DFT results

## amorphous Si3N4 with surface densities of 4.3 NH2 and 4.3 NH per nm², reaction Ru(tmm)(CO)3 → Ru(tmm)(CO)2* + CO (Ru(tmm)(CO)3 = tricarbonyl(trimethylenemethane)ruthenium) at a full inhibitor layer of butanal (bound by butanal → C4H8O*; 0.9 per nm²), 1.16 nm² cell, gas at 10 Pa
transition-state theory on HSE06-D3(BJ)//r2SCAN+rVV10 results
remark: not checked against measurements; an unconfirmed saddle; its edge-sharing tetrahedra may be unusually reactive; one patch of a glass that a learned potential made; the slab has a lower form; with estimated vibrations
Arrhenius activation energy at 250 °C, relative to the adsorbed state: 1.72 eV
base-10 logarithm of the unimolecular rate constant from the adsorbed state in s⁻¹ at 250 °C: -3.0
log k_b (base 10, backward reaction, s⁻¹) at 250 °C: 2.2
log10 of the reaction probability at 250 °C: -13.8

## a-SiO2 surface terminated by 4.1 Si-CH3 nm⁻², reaction MoOCl4 → MoOCl4* (with its Mo=O added across a bond of the surface's Si, which opens), 1.45 nm² cell, gas at 10 Pa
transition-state theory on r2SCAN+rVV10 results
remark: this method missed its lab check on sticking probabilities; an unconfirmed saddle; may include the release of crowding strain; one patch of a glass that a learned potential made; the slab may have a lower form; with estimated vibrations
Arrhenius activation energy at 250 °C, relative to the adsorbed state: 1.33 eV
log10 of the frequency factor for reaction of the adsorbed molecule in s⁻¹ at 250 °C: 12.7
base-10 logarithm of the unimolecular rate constant from the adsorbed state in s⁻¹ at 250 °C: -0.1
log k_b (base 10, backward reaction, s⁻¹) at 250 °C: 7.7
log10 of the forward rate per site in s⁻¹ at 250 °C, ignoring the reverse reaction: -8.2

## OH-terminated amorphous Al2O3 (7.2 OH nm⁻²), reaction O-H* + TiCl4 → O-TiCl3* + HCl, 1.11 nm² cell, gas at 10 Pa
transition-state theory on r2SCAN+rVV10 results
remark: this method missed its lab check on sticking probabilities; one patch of a glass that a learned potential made; other bonds change too; the slab has a lower form; with estimated vibrations
Arrhenius activation energy at 250 °C, relative to the adsorbed state: 0.47 eV
log10 of the frequency factor for reaction of the adsorbed molecule in s⁻¹ at 250 °C: 12.1
base-10 logarithm of the unimolecular rate constant from the adsorbed state in s⁻¹ at 250 °C: 7.5
log k_b (base 10, backward reaction, s⁻¹) at 250 °C: 9.9
log10 of the reaction probability at 250 °C: 0.0

## pristine Cu(111), reaction RuCp2 → C10H9Ru* + H* (by C-H scission; RuCp2 = bis(cyclopentadienyl)ruthenium) at a full inhibitor layer of butylphosphonic acid (bound by BuPO3H2 → PC4H10O3* + ½ H2; 5.4 per nm²), 1.48 nm² cell, gas at 10 Pa
transition-state theory on r2SCAN+rVV10 results
remark: not checked against measurements; a surface atom is drawn up, over an unknown barrier; an inhibitor lifts off the surface, over an unknown barrier; from a constrained structure, not a true saddle; includes a rearrangement of the surface; the inhibitors move aside, over an unknown barrier; with estimated vibrations
Arrhenius activation energy at 250 °C, relative to the adsorbed state: 4.23 eV
log10 of the frequency factor for reaction of the adsorbed molecule in s⁻¹ at 250 °C: 12.7
base-10 logarithm of the unimolecular rate constant from the adsorbed state in s⁻¹ at 250 °C: -28.0
log10 of the reaction probability at 250 °C: -41.1

## pristine Ru(0001), reaction C6H6 → C6H5* + H* (by C-H scission), 1.01 nm² cell, gas at 10 Pa
transition-state theory on rev-vdW-DF2//r2SCAN+rVV10 results
remark: this method missed its lab check on sticking probabilities
Arrhenius activation energy at 250 °C, relative to the adsorbed state: 0.72 eV
base-10 logarithm of the unimolecular rate constant from the adsorbed state in s⁻¹ at 250 °C: 6.0
log k_b (base 10, backward reaction, s⁻¹) at 250 °C: 8.4
log10 of the reaction probability at 250 °C: 0.0

## pristine W(110), reaction benzotriazole → C6H5N3* (with its ring open), 1.13 nm² cell, gas at 10 Pa
transition-state theory on r2SCAN+rVV10 results
remark: this method missed its lab check on sticking probabilities
Arrhenius activation energy at 250 °C, relative to the adsorbed state: 0.10 eV
log10 of the frequency factor for reaction of the adsorbed molecule in s⁻¹ at 250 °C: 13.3
base-10 logarithm of the unimolecular rate constant from the adsorbed state in s⁻¹ at 250 °C: 12.3
log k_b (base 10, backward reaction, s⁻¹) at 250 °C: 2.0
log10 of the reaction probability at 250 °C: 0.0

## OH-terminated amorphous HfO2 (6.7 OH nm⁻²), reaction O-H* + Hf(MeCp)2Me(OMe) → O-Hf(MeCp)2Me* + MeOH (Hf(MeCp)2Me(OMe) = methoxo(methyl)bis(methylcyclopentadienyl)hafnium) at a full inhibitor layer of acetic acid (bound by AcOH + OH* → C2H3O2* + H2O; 6.7 per nm²), less one molecule per cell,, 1.19 nm² cell, gas at 10 Pa
transition-state theory on optB88-vdW//r2SCAN+rVV10 results
remark: not checked against measurements; a surface atom is drawn up, over an unknown barrier; an unconfirmed saddle; one patch of a glass that a learned potential made; with estimated vibrations
Arrhenius activation energy at 250 °C, relative to the adsorbed state: 1.41 eV
base-10 logarithm of the unimolecular rate constant from the adsorbed state in s⁻¹ at 250 °C: -2.8
log k_b (base 10, backward reaction, s⁻¹) at 250 °C: 7.1
log10 of the reaction probability at 250 °C: -12.7